Simulation summary

Calculations on In$_{2}$Ga$_{4}$P$_{3}$As$_{3}$ (space group Cm, monoclinic) with SCAN yield an E$_{mix}$ (ref. In$_{2}$PAs and Ga$_{2}$PAs, both Cm) of 17.76 meV per atom.

Calculations on In$_{5}$GaP$_{3}$As$_{3}$ (space group Cm, monoclinic) with DFT-PBE yield an E$_{mix}$ (ref. In$_{2}$PAs and Ga$_{2}$PAs, both Cm) of 10.13 meV per atom.